First-principles data

compound & symmetry & case & functional & remark & result \\
\hline
ordered NbWS0.5Se3.5 & #156 & neutral antisite tungsten on the niobium sublattice (W(Nb)) (site 1 of 2), cell size N_atoms = 48 & r²SCAN & - & density of states within about 0.4 eV of the Fermi energy 0.321 states/eV per atom \\
Hf2CN & #123 & - & r²SCAN & - & density of states within about 0.4 eV of the Fermi energy 0.209 states/eV per atom \\
ordered Sn0.25Ge0.375Si0.375 & #1 & phosphorus replacing germanium (P(Ge)) (site 2 of 6), 1 of 12 replaced & GGA-PBE & - & density of states within about 0.4 eV of the Fermi energy 0.124 states/eV per atom \\
Si2CGe & #160 & - & PBE+D3(BJ) & - & density of states within about 0.4 eV of the Fermi energy 0.185 states/eV per atom \\
barium hafnium oxide (BaHf3O6) & #160 & - & GGA-PBE & - & density of states within about 0.4 eV of the Fermi energy 0.431 states/eV per atom \\
tantalum tungsten molybdenum nitride (TaWMoN3) & #156 & - & LDA & - & density of states within about 0.4 eV of the Fermi energy 0.482 states/eV per atom \\
titanium tantalum aluminum carbide (Ti5TaAl2C4) & #156 & zinc replacing aluminum (Zn(Al)) (next to 6 Al, 3 Ta and 3 Ti), 25% Zn substitution & rev-vdW-DF2 & - & density of states within about 0.4 eV of the Fermi energy 0.345 states/eV per atom \\
WP2 & C2/m & - & r²SCAN & - & density of states within about 0.4 eV of the Fermi energy 0.295 states/eV per atom \\
ZrTiTe4 & C2/m & - & LDA & - & density of states within about 0.4 eV of the Fermi energy 0.447 states/eV per atom; alloy formation enthalpy from the P-3m1 parent compounds ZrTe2 and TiTe2 15.39 meV per atom \\
Pd-Au-Sn compound PdAuSn8 & #5 & - & r²SCAN & - & density of states within about 0.4 eV of the Fermi energy 0.384 states/eV per atom \\
hafnium tungsten nitride (HfWN2) & #187 & - & r²SCAN & - & density of states within about 0.4 eV of the Fermi energy 0.145 states/eV per atom \\
barium aluminum silicide (Ba3Al2Si2) & #71 & - & r²SCAN & - & density of states within about 0.4 eV of the Fermi energy 0.435 states/eV per atom \\
Ga2AsBi & #160 & tin replacing arsenic (Sn(As)), 1 of 13 replaced & r²SCAN & - & density of states within about 0.4 eV of the Fermi energy 0.093 states/eV per atom \\
Fe-Ni compound Fe3Ni5 & #10 & - & GGA-PBEsol & - & density of states within about 0.4 eV of the Fermi energy 1.032 states/eV per atom; spin polarization near E_F -44.63 %; largest on-site spin moment 2.526 Bohr magnetons \\
scandium bismuth iron oxide (ScBiFe2O6) & #146 & titanium replacing scandium (Ti(Sc)), 1 of 4 replaced & GGA-PBE & not the ground state & density of states within about 0.4 eV of the Fermi energy 0.299 states/eV per atom; spin polarization near E_F -46.10 %; total spin magnetic moment of the cell 39 Bohr magnetons; largest on-site spin moment 3.657 Bohr magnetons \\
palladium gallium arsenide (Pd5GaAs) & #123 & - & GGA-PBEsol & - & density of states within about 0.4 eV of the Fermi energy 0.188 states/eV per atom \\
1T-NiTe2 & - & - & BLYP & - & density of states within about 0.4 eV of the Fermi energy 0.512 states/eV per atom \\
ordered Ta0.75Nb0.25Se2 & - & nanosheet & GGA-PBEsol & - & density of states within about 0.4 eV of the Fermi energy 0.634 states/eV per atom \\
A15 Nb3Sn & #223 & neutral interstitial carbon (C(i)), cell size N_atoms = 32 & r²SCAN & doubtful & density of states within about 0.4 eV of the Fermi energy 0.821 states/eV per atom \\
Ge3C & #115 & phosphorus replacing carbon (P(C)), 1 of 8 replaced & GFN1-xTB (tight binding) & - & density of states within about 0.4 eV of the Fermi energy 0.137 states/eV per atom \\
Cu-Al compound Cu3Al & #11 & - & r²SCAN & - & density of states within about 0.4 eV of the Fermi energy 0.262 states/eV per atom \\
C15 Au2Bi & - & neutral antisite gold on the bismuth sublattice (Au(Bi)), cell size N_atoms = 24 & GGA-PBE & - & density of states within about 0.4 eV of the Fermi energy 0.308 states/eV per atom \\
TaWGe2Si2 & #38 & aluminum replacing germanium (Al(Ge)) (next to 5 Si, 2 Ta and 3 W), 1 of 12 replaced & GGA-PBEsol & - & density of states within about 0.4 eV of the Fermi energy 0.280 states/eV per atom \\
C15 HfNi2 & #227 & titanium replacing hafnium (Ti(Hf)), 1 of 8 replaced & optB86b-vdW & - & density of states within about 0.4 eV of the Fermi energy 0.840 states/eV per atom \\